First-principles data

Ag3Sb (P-3m1) | GGA-PBEsol | phonon contribution to the c-axis resistivity at 300 K: 11.65 μΩ-cm | electron-phonon coupling constant λ: 0.583 | electronic mean free path at T = 300 K: 11.30 nm [expt.: Ag3Sb (phase not stated): resistivity 108 μΩ cm]
GaAlNa (P4/nmm), lattice fixed to that of NaAlSi | GGA-PBEsol | phonon contribution to the c-axis resistivity at 300 K: 58.45 μΩ-cm
B11 TiAg (P4/nmm) | GGA-PBEsol (remark: doubtful) | phonon contribution to the c-axis resistivity at 300 K: 14.23 μΩ-cm | electron-phonon coupling constant λ: 0.141
Pt5Ca (P6/mmm) | GGA-PBEsol (remark: doubtful) | phonon contribution to the c-axis resistivity at 300 K: 12.20 μΩ-cm
Be (P63/mmc) | GGA-PBEsol | phonon contribution to the c-axis resistivity at 300 K: 4.203 μΩ-cm | electron-phonon coupling constant λ: 0.170 | electronic mean free path at T = 300 K: 60.89 nm [expt.: resistivity 3.58 μΩ cm (single crystal, along c, at normal temperature), electron–phonon coupling constant 0.24 (recommended thermodynamic lambda)]
VW2N3 (P-6m2), lattice fixed to that of Nb2VN3 | r²SCAN | phonon contribution to the c-axis resistivity at 300 K: 25.75 μΩ-cm | electron-phonon coupling constant λ: 0.908 | electronic mean free path at T = 300 K: 2.816 nm
Ir3LaB2 (P6/mmm) | r²SCAN | phonon contribution to the c-axis resistivity at 300 K: 46.05 μΩ-cm